When the (11-20) surface of CdMnTe2 (space group P3m1) (4.5 Å film) is calculated with HSE (remark: not the ground state), the IP is 5.69 eV.
When the O₄SiTi (010) surface (space group Cmmm, orthorhombic) (d_slab = 6.4 Å) is calculated with GGA-PBE, the IP is 7.73 eV.
When the MgSe₃Zn₂ (112̄0) surface (space group P3m1, trigonal) (d_slab = 6.1 Å) is calculated with GGA-PBEsol, the IP is 5.76 eV.
We ran HSE06@PBE on the tetragonal HfO₂ (100) surface (d_slab = 7.1 Å) and found that its IP is 7.04 eV.
We ran GGA-PBE on the (11-20) surface of SnSi3 (space group R3m) (4.0 Å film, hydrogen-capped) and found that its IP is 5.05 eV.
When a sheet of Bi₂Te₃ (space group R3̄m, rhombohedral) (2L) is calculated with PBEsol+D3(BJ), the IP is 5.02 eV. Experiment gives Bi2Te3 (R-3m) an ionisation energy of 5.3 eV (photoemission threshold).
When a sheet of monoclinic InSe (space group C2/m) (2 layers) is calculated with PBE+D3, the IP is 5.42 eV.
When a sheet of IIn (space group Cmcm, orthorhombic) (1-layer-thick film) is calculated with GGA-PBEsol, the IP is 4.92 eV.